Crystal, System, Method, Remark, "Most negative segregation energy among the sites, from the most stable site in bulk Ir (negative = attractive) [eV]"
C at the Σ5(001) twist GB in fcc Ir, areal solute density 1.35 atoms/nm², r²SCAN, this method missed its lab check, -1.21